First-principles data

Ca2MgZn4Al3 [C222], Ge substituting for Al (5-fold site), 1 in 9 | PBEsol | substitutional energy -0.58 eV
CoSe2 [Fd-3m], (001) surface, 9.6 Å film | PBEsol | surface energy 0.50 J/m²
SiSSe [P2$_1$/c], atomically thin sheet, 3 layers | LAK (remark: doubtful: the cell may not be fully relaxed) | conduction band minimum below the vacuum level 3.02 eV
Ni4Zn [R-3m] | PBEsol+DMFT | maximum dynamically screened moment of a d shell in the paramagnetic state 0.322 Bohr magnetons | largest instantaneous d-electron local moment 1.038 Bohr magnetons | mass enhancement m*/m 2.179
V$_2$TiO$_5$ [Cmcm] | PBEsol | E$_{form}$ -2.58 eV atom⁻¹
CdHg$_4$SeTe$_4$ [P1] | PBEsol | E$_{form}$ -0.20 eV atom⁻¹
Ta$_2$GaC [R3m], zinc-for-gallium substitution, 14.3% Zn | r2SCAN | density of states within about 0.4 eV of the Fermi energy 0.301 states/eV per atom
MnIr$_2$Al$_4$ [R-3m], (0001) facet, 20.1 Å film | HSE06 | density of states within about 0.2 eV of the Fermi energy 0.268 states/eV per atom | spin polarization around the Fermi energy -39.52 % | maximum atom-resolved spin moment 3.948 Bohr magnetons
Ba2PdPH [P21/m], (010) surface, 4.4 Å film | PBEsol | conduction band minimum below the vacuum level 1.39 eV
η-Ti3N2 [R-3m], (11-20) surface, 7.5 Å film | PBEsol | workfunction 3.19 eV
PbBiAsO$_5$ [P-1] | MACE-MPA-0 (machine-learned potential) | average volume per atom 17.3 Å3/atom
SnGe [Pmma], (001) facet, 12.3 Å film, hydrogen-capped | r2SCAN | theoretical E$_g$ (direct) 0.172 eV
Ba$_8$Pd$_3$P [R-3m] | BEEF-vdW | density of states within about 0.4 eV of the Fermi energy 0.802 states/eV per atom
Sr$_2$NiSi$_3$ [Pmm2], neutral silicon vacancy defect (next to 2 Ni and 1 Si), 24-atom cell | r2SCAN | average outward relaxation of the first-neighbor shell around the defect 0.159 Å | displacement d$_{max}$ of the most displaced host atom 0.238 Å
R-Nb2O5 [C2/m], (010) surface, 9.6 Å film | N12 | conduction band minimum below the vacuum level 4.09 eV [measured: Nb2O5 (phase not stated): electron affinity 4.33 eV]
SrPd$_2$Ga [R-3m], neutral gallium vacancy defect (site 1 of 2), 48-atom cell | PBEsol | density of states within about 0.4 eV of the Fermi energy 0.399 states/eV per atom
Ba$_2$Cu$_2$BiS$_5$ [C2/m], (010) facet, 4.0 Å film | PBEsol | density of states within about 0.2 eV of the Fermi energy 0.508 states/eV per atom
Mg2Al3GaO8 [Cm] | HSE06 | theoretical largest gap near E$_F$ 5.916 eV | theoretical E$_{LUMO}$ − E$_{HOMO}$ 5.916 eV
Co$_3$B [Pnma], (100) facet, 7.6 Å film | PBEsol | workfunction 4.81 eV
Ti$_6$GaSi [P-6m2] | HSE12s+SOC | density of states within about 0.4 eV of the Fermi energy 0.574 states/eV per atom
AgCuAl [I4mm], (100) facet, 6.3 Å film | LDA | theoretical bandgap 0.00 eV
Cd3SeTe2 [P63mc], Sb substituting for Te (site 2 of 2), 1 in 12 | HSE06 (remark: doubtful) | theoretical largest gap near E$_F$ 0.759 eV
Ba$_3$SrCa$_4$Sn$_4$ [Pm] | HSE06 | mean bond length at the Ba site for 16-fold coordination 4.093 Å | mean bond length at the Sr site for 16-fold coordination 4.069 Å
CsFeCl$_4$ [Pnma], neutral lithium interstitial, 24-atom cell | PBEsol | net spin magnetisation per cell 19 Bohr magnetons | maximum atom-resolved spin moment 3.651 Bohr magnetons
Co3IrAlGa3 [Pmmm] | PBEsol+DMFT | maximum dynamically screened moment of a d shell in the paramagnetic state 0.253 Bohr magnetons | largest instantaneous d-electron local moment 1.369 Bohr magnetons | mass enhancement m*/m 1.477
La$_2$Ni$_2$O$_5$ [P4$_2$/m], (101) facet, 8.3 Å film | r2SCAN (remark: doubtful: the cell isn't fully relaxed) | theoretical E$_g$ (direct) 0.735 eV
Hf$_4$TiMoSi$_4$ [P4/m] | r2SCAN | E$_{form}$ -0.83 eV atom⁻¹
Hf$_2$CN [I4$_1$/amd], sulfur-for-nitrogen substitution, 1 in 8 | HSE06 | density of states within about 0.4 eV of the Fermi energy 0.190 states/eV per atom
Mn2HfWO8 [Cmmm], F substituting for O (next to 2 Mn and 1 W), 1 in 16 | PBEsol (remark: not the ground state) | substitutional energy -0.70 eV
ZrOsAs [P31m], neutral arsenic vacancy defect (next to 3 Os and 6 Zr), 27-atom cell | r2SCAN | density of states within about 0.4 eV of the Fermi energy 0.376 states/eV per atom
Sc$_6$Se$_5$S [C2/m], neutral scandium vacancy defect (site 2 of 2), 36-atom cell, from the pure elements | MACE-MPA-0 (machine-learned potential) | ΔE$_f$ 0.75 eV
CaAl3Ge [P1] | optB88-vdW | density of states within about 0.4 eV of the Fermi energy 0.408 states/eV per atom